amorphous HfO2 surface bearing 6.7 OH groups per nm², reaction AsH3 → AsH2* + H* (with the H going to the surface's O), 1.19 nm² cell, gas at 10 Pa
functional: transition-state theory on optB88-vdW//r2SCAN+rVV10
remark: r2SCAN+rVV10 missed its lab check on sticking probabilities; a by-product's leaving isn't counted; one patch of a glass that a learned potential made; other bonds change too; the product can fall back, so it assumes a further step that takes 1 s
log₁₀ of the net reaction rate per surface site (s⁻¹) at 150 °C, side reactions ignored: -16.1
log₁₀ of the net reaction rate per surface site (s⁻¹) at 250 °C, side reactions ignored: -15.3
log₁₀ of the net reaction rate per surface site (s⁻¹) at 350 °C, side reactions ignored: -14.7
log₁₀ of the net reaction rate per surface site (s⁻¹) at 450 °C, side reactions ignored: -14.3

bare Rh(111) slab, N atom (in H3NSi3; bonded to 3 Si, and to Rh of the surface) of reacted trisilylamine (split into H3NSi3 (on Rh) and 6 × H (on Rh)), coverage 1.01 per nm²
functional: PBEsol ΔSCF on r2SCAN+rVV10 geometries
remark: its lab check passed, but had no case like this; other products may be lower
N 1s BE (vs. E_F, one-point calibration to experiment): 397.26 eV

gaseous CF3CH2CF3⁺, doublet, cation of: 1,1,1,3,3,3-hexafluoropropane
functional: ωB97X-D3(BJ)
highest Hirshfeld spin population among the fluorine atoms: 0.09
lowest Hirshfeld spin population on one C atom that bears no H: 0.03
highest Hirshfeld spin population on one C atom that bears no H: 0.20
integrated spin density on the CH2 fragment (Hirshfeld partitioning): 0.45

surface reaction CHCHCCCHO_ads → CCCHO_ads + C2H2_ads over Mo(321)
functional: RPBE//rev-vdW-DF2
remark: not checked against measurements
surface reaction energy ΔE, each adsorbate in its own cell: -0.85 eV

LiCa2Si3 (Pnnm), r2SCAN structure, axes c < a < b
functional: r2SCAN + Boltzmann transport with a constant mean free path
remark: this method missed its lab check; so anisotropic that a polycrystal's value can lie far from the mean; numerically unsure, as it hardly conducts in one direction
apparent carrier density 1/(e·abs(⟨R_H⟩)) at 295 K: 0.604 ×10²² cm⁻³

amorphous In-Ga-Zn-O (In:Ga:Zn = 2:1:1), O atom (neighbours In at 2.09 Å (which has 5 O), In at 2.11 Å (5 O), In at 2.19 Å (6 O); H at 2.28 Å; 2.28 Å from the defect) at an O vacancy holding two H (charge 0; as two H on metals; the missing O was bonded to 1 In, 1 Ga and 1 Zn; nearest metals Zn at 1.5 Å, Ga at 2.0 Å, In at 2.2 Å, Ga at 2.8 Å and Zn at 3.7 Å)
functional: r²SCAN
remark: such values missed their lab check; a learned potential made the glass; the sign means little, as η is near 1
¹⁷O quadrupole coupling constant (C_Q): 2.74 MHz
electric-field-gradient (EFG) asymmetry η: 0.93

gas-phase reaction Si(NMe2)3(acac) → Si(NMe2)3 + acac, acac: acetylacetonato
functional: ωB97M-V//PBE0-D3(BJ)
remark: not checked against measurements
bond dissociation enthalpy at 298 K: 433.5 kJ/mol
G(products) − G(reactants) at 298 K and 1 bar: 369 kJ/mol
G(products) − G(reactants) at 500 K and 1 bar: 323 kJ/mol
G(products) − G(reactants) at 700 K and 1 bar: 278 kJ/mol

scandium trialuminide (Pm-3m), Ni on Al's site at the antiphase boundary on (111), with a shift of 1/2[1-10], relative to its site in the bulk
functional: RPBE on rescaled r2SCAN geometries (VASP)
remark: not checked against measurements
site energy ΔE with a coordination shell of 8 Al and 4 Sc, 1.1 Å from the central plane of the planar defect: 0.277 eV
site energy ΔE with a coordination shell of 9 Al and 3 Sc, 1.1 Å from the central plane of the planar defect: 0.111 eV

zinc-blende InAs (F-43m), Li on In's site, charge -2
functional: GGA-PBEsol
shortest Li–As distance around Li (×4): 2.49 Å

ZrAl3 (I4/mmm), (001) surface, outer planes as cut: Al2/Al/Zr/Al2 at depths of 0.0/2.2/2.3/4.3 Å, axes: 4.0 × 4.0 × 17.3 Å
functional: rev-vdW-DF2
remark: not checked against measurements
surface formation energy (at mid-range chemical potentials): 1.56 J/m^2
surface formation energy (Al-poor limit): 1.74 J/m^2
surface formation energy (Al-rich limit): 1.38 J/m^2

α-cristobalite SiO2(101) with 4.9 Si-CH3 per nm², etch step (*O)3Si(CH3) + HF(g) → (*O)3SiF + CH4(g) (HF replacing CH3), 1.63 nm² cell
functional: RPBE//r2SCAN+rVV10
remark: not checked against measurements
E_ads of the reactant prior to reaction (more negative = stronger binding): -0.20 eV
ΔE_rxn (separated reactants → separated products): -1.65 eV
ΔE from separated reactants to adsorbed products, prior to desorption: -1.60 eV
energy of the desorbed gaseous product relative to its adsorbed state: -0.05 eV

Hf2InC MAX phase (P63/mmc), r2SCAN structure
functional: GGA-PBEsol
ρ₀λ product along a (constant mean free path approximation): 15.4 ×10⁻¹⁶ Ω m²
ρλ along the c axis at constant λ: 64.5 ×10⁻¹⁶ Ω m²
ρ·λ (constant-MFP model, with ρ taken as 3/Tr σ): 20.7 ×10⁻¹⁶ Ω m²

Ruddlesden-Popper-type Sr2TiO4, (001) film at +2% biaxial strain, space group I4/mmm, the ideal Ruddlesden-Popper cell's axes a ≤ b
functional: DFT-LDA
remark: not checked against measurements
cell length a: 3.911 Å
cell parameter along the b axis: 3.911 Å
unit-cell edge length c: 12.221 Å
V_f.u.: 93.47 Å3
mean octahedron–anion–octahedron bond angle: 180.0 deg

ruthenium monoaluminide (Pm-3m), point defect Cl_{i}, under 1 bar each of HCl and H2, if no compound forms
functional: r²SCAN
remark: not checked against measurements
common logarithm of the equilibrium Cl-to-host atom ratio in solid solution at 100 °C: -81.1
common logarithm of the equilibrium Cl-to-host atom ratio in solid solution at 400 °C: -47.3
common logarithm of the equilibrium Cl-to-host atom ratio in solid solution at 800 °C: -31.6

aqueous-phase ligand substitution step [WO4]²⁻ + H2O2 ⇄ [WO3(O2)]²⁻ + H2O, ligand, in any protonation state: peroxide
functional: DLPNO-CCSD(T)/CBS//B3LYP-D4 plus ωB97M-V/SMD solvation with no outer waters
remark: not checked against measurements, and ωB97M-V/SMD's mean absolute error on binding constants is 8.1 log units
log10 equilibrium constant (25 °C): 4.1

bare wurtzite ZnO(10-10) surface, N atom (in C6H18HfN3; bonded to 2 C and Hf) of the adsorbed product of the step Hf(NMe2)4 → Hf(NMe2)3* + NMe2*, coverage 0.75 per nm²
functional: r2SCAN ΔSCF on r2SCAN+rVV10 geometries
remark: not checked against measurements; the product may have lower forms
N 1s binding energy shift relative to N bonded to 2 C and one Hf in gas-phase TDMAH: -0.09 eV
ΔBE_initial(N 1s) relative to N bound to 2 C and Hf in gas-phase TDMAHf: 0.92 eV
screening contribution ΔE_scr to the N 1s XPS shift from N with 2 C and one Hf as nearest neighbours in Hf(NMe2)4 vapour: -1.01 eV

deprotonation of aqueous [Ir(H2O)6]³⁺ to give [Ir(OH)(H2O)5]²⁺ and H⁺
functional: r2SCAN-D4/SMD//B3LYP-D4 with no outer waters and a literature proton hydration energy
remark: the same calculation in ωB97M-V/SMD missed its lab check; the method's mean absolute error on like measurements is 4.0 log units
acid ionization constant (pK_a) at 25 °C: -3.1

clean GaN(0001) with N adatoms, strained by +3.0% in its plane, reaction 2 N (adatoms) → N2(g) (desorption of a group V dimer) at two adatoms in neighbouring hollows (bare N and bare N), not counting the cost of moving one adatom there from the 2×2 pattern, 1.11 nm² cell
functional: r2SCAN+rVV10
remark: the surface rearranged as it relaxed
TS distance between the two N atoms that become bonded: 2.15 Å
length of the shortest of 6 scissile N–Ga bonds in the TS geometry: 1.94 Å
length of the longest of 6 scissile N–Ga bonds in the TS geometry: 3.28 Å
lower bound on the imaginary frequency of the transition state: 289 cm⁻¹

the gas-phase dissociative electron attachment e⁻ + TiOF → TiO + F⁻
functional: r2SCAN-D4//ωB97X-D3(BJ)
remark: not checked against measurements; an electronic state is unsure
E_th (thermochemical, 0 K): 2.55 eV

oxidative addition RhCl(PF3)(g) + N2H4(g) → Rh(NH2)2Cl(PF3)(g)
functional: PBE0-D3(BJ)//ωB97X-D3(BJ)
remark: the same calculation in ωB97M-V missed its lab check on transition metals' reaction enthalpies; the path may end in a higher isomer of the product
reaction enthalpy ΔH_r (298 K): -177.4 kJ/mol

gaseous Fe(CO)(NO), name: carbonyl(nitrosyl)iron
functional: r2SCAN-D4//ωB97X-D3(BJ)
remark: not checked against measurements
ionization energy without geometry relaxation: 7.75 eV
vertical electron affinity EA_v: 1.01 eV
AEA: 1.05 eV
vertical photodetachment energy of the anion: 1.69 eV

β-Si3N4(0001) with 6.0 NH2 and 6.0 NH per nm², Cl atom (in Cl4H2NSi2; bonded to Si; Cl-Si 2.05 Å; one of 3 alike) of the adsorbed product of the step N-Si(SiCl3)Cl2* + NH3 → N-Si(SiCl3)Cl(NH2)* + HCl (earlier: Si2Cl6 binds at N-H and loses Cl as HCl; SiCl3 = trichlorosilyl), coverage 0.67 per nm²
functional: PBEsol ΔSCF on r2SCAN+rVV10 geometries
remark: its lab check passed, but had no case like this; the product may have lower forms
Cl 2p3/2 binding energy (referenced to the vacuum level of the adsorbate-free surface, calibrated to one measured line): 204.25 eV

a 6-atom Rh cluster on bare TiN(111), ending in Ti, unreacted with the surface
functional: r2SCAN+rVV10
remark: this method missed its lab check; a larger cell may hold a lower, longer shape; the slab's magnetism may be an artefact
energy of the heaped or upright form less the flat-lying form: 3.70 eV

HfZrO4 (Pc), interstitial H next to interstitial O, polar orthorhombic phase, Hf and Zr in alternate (001) planes, charge +1, at a 3-fold site of O, C1 symmetry, local vibrational mode: the highest of 4, mainly a stretch of O-H
functional: r²SCAN
anharmonic fundamental wavenumber without mode coupling: 3434 cm⁻¹
first overtone ν_02 (anharmonic): 6668 cm⁻¹
anharmonic v = 0 → 1 transition wavenumber on deuteration (H → D): 2536 cm⁻¹
anharmonicity-corrected H/D isotopic wavenumber ratio: 1.354
relative anharmonic shift from the harmonic wavenumber: -5.2 %

reaction MoF4(OH)⁺(g) → MoF4(g) + OH⁺(g)
functional: ωB97M-V//ωB97X-D3(BJ)
remark: not checked against measurements; a structure keeps a stray imaginary mode
dissociation energy D_0: 6.58 eV

wolfram (Im-3m), point defect H_{i}, under 1 bar of H2, if no compound forms
functional: PBEsol on rescaled r2SCAN geometries
common logarithm of the equilibrium H-to-host atom ratio in solid solution at 100 °C: -14.6
common logarithm of the equilibrium H-to-host atom ratio in solid solution at 400 °C: -9.4
common logarithm of the equilibrium H-to-host atom ratio in solid solution at 800 °C: -7.0

TaNiB (tantalum nickel boride) (Cmcm), r2SCAN structure, axes c < a < b
functional: HSE
ballistic conductance per unit area across the (111) plane: 0.451 ×10¹⁵ S/m²

V5P3 (vanadium phosphide) (P6_3/mcm)
functional: RPBE//rev-vdW-DF2
remark: not checked against measurements
ΔG_f(200 °C) in the harmonic approximation, relative to solid V and black P: -0.748 eV atom⁻¹
ΔG_f(300 °C) in the harmonic approximation, relative to solid V and black P: -0.741 eV atom⁻¹
ΔG_f(400 °C) in the harmonic approximation, relative to solid V and black P: -0.734 eV atom⁻¹

low-density amorphous InGaZnO4 (5.53 g/cm³), O atom (bonded to 1 In, 1 Ga and 1 Zn; 1.62 Å from the defect) at interstitial H (charge +1; as a hydroxyl; nearest metals Zn at 2.5 Å, In at 2.6 Å, In at 2.6 Å, In at 2.7 Å and Ga at 2.9 Å)
functional: r²SCAN
remark: not checked against measurements; a learned potential made the glass; without the cell's charged background, about 0.2 eV higher per unit of positive charge; with the core hole its sign may differ
O 1s BE shift (initial state only) vs. mean O BE of the defect-free film: 0.42 eV
initial-state O 1s core-level binding energy shift relative to the same atom in the defect-free structure: 0.68 eV

an adlayer of BH on Ru(10-15), 1.35 nm² cell
functional: RPBE//rev-vdW-DF2
average formation energy per adsorbate at a coverage of 0.7 nm⁻², relative to gas-phase BH3 and H2: -1.88 eV
average formation energy per adsorbate at a coverage of 3.0 nm⁻², relative to gas-phase BH3 and H2: -1.84 eV
average formation energy per adsorbate at a coverage of 5.9 nm⁻², relative to gas-phase BH3 and H2: -1.76 eV
average formation energy per adsorbate at a coverage of 11.8 nm⁻², relative to gas-phase BH3 and H2: -1.59 eV
average formation energy per adsorbate at a coverage of 14.8 nm⁻², relative to gas-phase BH3 and H2: -1.55 eV
average formation energy per adsorbate at a coverage of 17.7 nm⁻², relative to gas-phase BH3 and H2: -1.47 eV

In3AlAs4 (indium aluminum arsenide) (P-43m), point defect Sn_{As}, an ordered alloy
functional: HSE
remark: not checked against measurements
free-to-bound emission linewidth at 300 K (electron capture in charge state 0): 0.25 eV

surface reaction AlH(CH3)2(ads) + RhCl(CO)2(ads) → AlH(CH3)2Cl(ads) + Rh(CO)2(ads) on Al/Rh-terminated RhAl(110)
functional: optB88-vdW//rev-vdW-DF2
remark: the same calculation in rev-vdW-DF2 missed its lab check; a bond is so stretched that an adsorbate may be little more than its pieces; the barrier may be far too high, as the path may not begin at the reactant's lowest pose
reaction barrier referenced to the separately adsorbed reactants: 0.30 eV